First-principles data

Formula	Symmetry	Theory	Remark	Highest Γ-point phonon frequency [cm-1]
CsTlZn2P2	P-3m1	GGA-PBEsol	without LO-TO splitting	330
BaLaFeAsO6	Cm	SevenNet-0 (machine-learned potential)	without LO-TO splitting	589
Rb2HgSe2	C2/m	GGA-PBEsol	without LO-TO splitting	252
HfIrCu	Cmcm, No. 63	SevenNet-0 (machine-learned potential)	without LO-TO splitting	196